Relaxed structures from a DFT study of Mg on Al's site next to N on O's site in LaAlO3 (R-3c)

They can include metastable forms, forms that only their symmetry keeps from distorting, and reference structures, such as a clean host or a free molecule. Many lattices were held, and may come from another functional. Learned potentials proposed many of the starting structures, and made any amorphous part.

A supercell with the defect (15 Al, 16 La, 1 Mg, 1 N and 47 O atoms, charge +4), relaxed in r2SCAN:
80
Lattice="0 -6.1994 8.7408 -5.3688 3.0997 8.7408 -5.3688 -3.0997 -8.7408" pbc="T T T"
La -5.426 -3.061 -5.487
O -6.719 -2.417 -3.335
O -3.995 -2.366 -3.304
O -5.406 -4.708 -3.202
Al -5.393 -3.066 -2.175
O -5.443 -1.487 -1.18
O -6.706 -3.839 -1.058
O -4.018 -3.792 -1.057
La -7.979 -1.49 -1.108
La -2.734 -1.513 -1.052
La -5.427 -6.236 -1.039
Al -2.687 -4.654 0.022
Al -8.042 -4.63 0.023
O -9.447 -0.946 0.936
O -6.744 -5.6 0.961
La -5.329 -3.138 1.038
O -4.005 -0.815 0.987
O -4.045 -5.419 1.081
O -1.344 -0.777 1.077
O -5.258 -7.815 1.182
O -2.613 -3.146 1.157
O -6.672 -0.804 1.162
O -7.822 -3.136 1.352
Al -8.191 -1.459 2.083
Al -5.393 -6.182 2.167
Al -2.674 -1.538 2.168
La -5.128 0.176 2.96
O -5.593 -4.567 3.064
O -4.098 -2.181 3.236
O -8.173 0.051 3.153
O -2.702 0.079 3.191
O -6.696 -6.972 3.289
La -8.075 -4.724 3.268
La -2.703 -4.634 3.269
O -9.305 -2.33 3.338
O -1.335 -2.234 3.328
O -4.038 -6.794 3.354
Al -2.779 -7.735 4.265
Al -8.034 -7.738 4.375
Mg -5.298 -3.221 4.373
Al -0.05 -3.139 4.361
N -6.27 -0.894 4.838
O -6.557 0.279 5.321
La -5.372 -6.195 5.45
O -3.976 -4.111 5.388
O -9.479 -3.963 5.447
O -1.378 -3.901 5.432
O -6.853 -3.744 5.434
O -7.975 -6.235 5.519
La -2.568 -1.549 5.462
O -4.048 0.758 5.486
O -2.465 -6.426 5.576
La -8.42 -1.73 5.63
O -5.358 -1.444 5.559
Al -2.677 -4.667 6.55
Al -8.072 -4.655 6.562
Al -5.221 0.126 6.808
O -2.837 -2.994 7.527
O -5.58 1.694 7.496
O -4.011 -5.438 7.623
O -8.153 -3.079 7.644
O -9.384 -5.44 7.66
O -6.7 -5.336 7.693
O -1.344 -5.248 7.742
La -5.367 -3.171 7.736
O -6.647 -0.782 7.652
O -3.966 -0.566 7.827
Al -5.353 -6.199 8.68
Al -0.016 -6.193 8.724
La -8.09 -4.605 9.798
O -5.275 -4.633 9.802
La -2.618 -4.623 9.787
O -6.734 -2.416 9.801
O -4.047 -2.276 9.832
La -5.407 -0.013 9.913
Al -5.376 -3.06 10.923
O -6.68 -3.94 12.043
O -5.464 -1.505 11.956
O -4.024 -3.796 12.053
La -5.353 -3.031 14.196

A supercell with the defect (15 Al, 16 La, 1 Mg, 1 N and 47 O atoms, charge +4), relaxed in HSE06:
80
Lattice="0 -6.1994 8.7408 -5.3688 3.0997 8.7408 -5.3688 -3.0997 -8.7408" pbc="T T T"
La -5.439 -3.059 -5.496
O -6.717 -2.433 -3.352
O -3.998 -2.396 -3.339
O -5.424 -4.73 -3.169
Al -5.391 -3.064 -2.176
O -5.438 -1.465 -1.217
O -4.002 -3.765 -1.064
La -7.965 -1.467 -1.114
La -5.423 -6.231 -1.039
O -6.698 -3.815 -1.036
La -2.733 -1.508 -1.045
Al -8.043 -4.621 0.026
Al -2.683 -4.646 0.011
O -6.759 -5.631 0.936
O -9.453 -0.958 0.931
O -4.058 -5.44 1.043
La -5.326 -3.139 1.035
O -4.026 -0.832 0.985
O -6.684 -0.793 1.124
O -1.36 -0.787 1.061
O -5.261 -7.835 1.205
O -2.628 -3.163 1.19
O -7.785 -3.144 1.415
Al -8.195 -1.461 2.075
Al -5.399 -6.185 2.155
Al -2.695 -1.537 2.174
La -5.157 0.183 2.938
O -5.59 -4.565 3.018
O -8.122 0.035 3.158
O -2.718 0.101 3.165
O -6.698 -6.96 3.297
O -4.033 -6.789 3.343
La -8.069 -4.729 3.271
La -2.703 -4.645 3.259
O -9.338 -2.307 3.344
O -4.117 -2.153 3.259
O -1.347 -2.209 3.341
Al -2.789 -7.73 4.25
Al -8.047 -7.739 4.376
Mg -5.292 -3.257 4.359
Al -0.069 -3.142 4.359
N -6.174 -0.97 4.928
O -6.484 0.172 5.343
La -5.376 -6.211 5.443
O -3.986 -4.188 5.355
O -9.492 -3.969 5.437
O -1.397 -3.919 5.411
O -6.875 -3.741 5.386
O -7.975 -6.244 5.532
La -2.552 -1.532 5.454
O -4.042 0.738 5.498
O -2.45 -6.475 5.598
La -8.456 -1.73 5.597
O -5.294 -1.496 5.635
Al -2.687 -4.657 6.547
Al -8.067 -4.641 6.546
Al -5.19 0.158 6.863
O -2.879 -2.948 7.479
O -5.593 1.742 7.465
O -3.995 -5.427 7.642
O -8.141 -3.052 7.61
O -9.373 -5.411 7.677
O -6.687 -5.307 7.68
O -6.617 -0.748 7.689
O -1.344 -5.203 7.752
La -5.378 -3.177 7.77
O -3.942 -0.482 7.902
Al -5.352 -6.196 8.669
Al -0.019 -6.183 8.723
La -8.1 -4.596 9.783
O -5.271 -4.632 9.804
La -2.622 -4.627 9.788
O -6.748 -2.44 9.798
O -4.053 -2.276 9.828
La -5.423 -0.012 9.93
Al -5.38 -3.058 10.929
O -5.482 -1.493 11.941
O -6.673 -3.946 12.06
O -4.035 -3.789 12.065
La -5.36 -3.022 14.191

A supercell with the defect (15 Al, 16 La, 1 Mg, 1 N and 47 O atoms, charge +4), relaxed in PBEsol:
80
Lattice="0 -6.1994 8.7408 -5.3688 3.0997 8.7408 -5.3688 -3.0997 -8.7408" pbc="T T T"
La -5.42 -3.055 -5.487
O -6.734 -2.459 -3.346
O -4.014 -2.371 -3.327
O -5.398 -4.732 -3.168
Al -5.391 -3.068 -2.176
O -5.46 -1.469 -1.206
O -3.998 -3.757 -1.051
La -7.979 -1.487 -1.106
La -5.424 -6.231 -1.035
O -6.688 -3.839 -1.037
La -2.733 -1.511 -1.047
Al -2.686 -4.654 0.025
Al -8.044 -4.628 0.019
O -6.761 -5.646 0.944
O -9.463 -0.997 0.923
La -5.33 -3.135 1.033
O -4.024 -0.858 0.99
O -1.363 -0.778 1.045
O -4.063 -5.421 1.062
O -5.238 -7.837 1.214
O -2.594 -3.166 1.187
O -6.676 -0.809 1.158
O -7.804 -3.158 1.371
Al -8.188 -1.465 2.085
Al -5.393 -6.178 2.169
Al -2.667 -1.538 2.168
O -5.62 -4.531 3.02
La -5.111 0.177 2.97
O -8.205 0.083 3.112
O -2.702 0.11 3.152
O -6.675 -6.957 3.317
La -8.072 -4.719 3.268
La -2.699 -4.631 3.27
O -4.061 -2.171 3.276
O -1.301 -2.185 3.33
O -4.02 -6.744 3.37
O -9.277 -2.33 3.365
Al -2.77 -7.734 4.269
Al -8.031 -7.734 4.376
Mg -5.302 -3.221 4.371
Al -0.045 -3.136 4.359
N -6.29 -0.9 4.817
O -6.584 0.279 5.302
O -4.001 -4.176 5.37
O -9.49 -3.989 5.447
O -1.401 -3.903 5.4
O -6.87 -3.747 5.421
O -7.958 -6.255 5.548
La -5.367 -6.206 5.455
La -2.562 -1.544 5.455
O -4.059 0.754 5.46
O -2.445 -6.446 5.609
La -8.419 -1.742 5.642
O -5.374 -1.449 5.554
Al -2.679 -4.669 6.544
Al -8.071 -4.66 6.565
Al -5.225 0.132 6.796
O -2.87 -2.967 7.484
O -5.606 1.719 7.459
O -8.172 -3.07 7.632
O -9.367 -5.445 7.683
O -3.988 -5.439 7.652
O -6.688 -5.304 7.71
O -1.325 -5.201 7.749
La -5.368 -3.177 7.747
O -6.632 -0.787 7.668
O -3.951 -0.519 7.833
Al -5.354 -6.202 8.689
Al -0.015 -6.194 8.722
La -8.091 -4.603 9.8
O -5.248 -4.644 9.82
La -2.616 -4.631 9.783
O -6.746 -2.454 9.794
O -4.063 -2.272 9.811
La -5.406 -0.018 9.908
Al -5.373 -3.062 10.925
O -5.475 -1.486 11.931
O -6.662 -3.937 12.061
O -4.013 -3.77 12.061
La -5.356 -3.03 14.192

A supercell with the defect (15 Al, 16 La, 1 Mg, 1 N and 47 O atoms, charge +4), relaxed in RPBE:
80
Lattice="0 -6.1994 8.7408 -5.3688 3.0997 8.7408 -5.3688 -3.0997 -8.7408" pbc="T T T"
La -5.417 -3.059 -5.483
O -6.728 -2.447 -3.343
O -4.005 -2.367 -3.313
O -5.397 -4.722 -3.18
Al -5.393 -3.068 -2.175
O -5.46 -1.475 -1.195
La -7.984 -1.493 -1.108
La -2.733 -1.516 -1.053
La -5.425 -6.232 -1.039
O -6.698 -3.84 -1.045
O -4.008 -3.768 -1.048
Al -2.687 -4.655 0.027
Al -8.044 -4.63 0.019
O -6.754 -5.637 0.945
O -9.452 -0.99 0.923
La -5.33 -3.129 1.04
O -4.011 -0.843 0.983
O -4.055 -5.418 1.076
O -1.35 -0.78 1.057
O -5.234 -7.834 1.211
O -2.596 -3.16 1.177
O -6.664 -0.813 1.176
O -7.804 -3.154 1.367
Al -8.183 -1.466 2.089
Al -5.393 -6.178 2.171
Al -2.666 -1.539 2.166
O -5.62 -4.535 3.034
La -5.113 0.174 2.971
O -8.202 0.075 3.123
O -2.699 0.098 3.166
O -6.68 -6.961 3.308
La -8.074 -4.715 3.272
La -2.7 -4.63 3.272
O -4.077 -2.175 3.255
O -1.31 -2.201 3.33
O -4.025 -6.753 3.375
O -9.272 -2.334 3.362
Al -2.768 -7.737 4.274
Al -8.03 -7.734 4.376
Mg -5.308 -3.21 4.369
Al -0.043 -3.136 4.361
N -6.3 -0.899 4.797
O -6.594 0.295 5.296
O -3.994 -4.147 5.37
O -9.485 -3.986 5.447
O -1.392 -3.9 5.413
O -6.861 -3.746 5.431
O -7.959 -6.249 5.541
La -5.368 -6.198 5.455
La -2.572 -1.547 5.456
O -5.374 -1.449 5.545
O -4.054 0.758 5.466
O -2.447 -6.436 5.602
La -8.411 -1.735 5.643
Al -2.679 -4.668 6.545
Al -8.073 -4.66 6.567
Al -5.233 0.125 6.788
O -2.867 -2.974 7.493
O -5.602 1.708 7.468
O -4.001 -5.438 7.635
O -8.171 -3.075 7.64
O -9.375 -5.448 7.674
O -6.697 -5.315 7.713
La -5.369 -3.172 7.735
O -6.645 -0.789 7.659
O -1.333 -5.213 7.753
O -3.962 -0.539 7.826
Al -5.354 -6.201 8.688
Al -0.014 -6.195 8.724
La -8.087 -4.607 9.805
O -5.254 -4.641 9.816
La -2.618 -4.629 9.786
O -6.74 -2.442 9.793
O -4.056 -2.272 9.817
La -5.404 -0.016 9.905
Al -5.372 -3.061 10.923
O -5.471 -1.491 11.938
O -6.668 -3.936 12.052
O -4.014 -3.775 12.06
La -5.354 -3.036 14.192
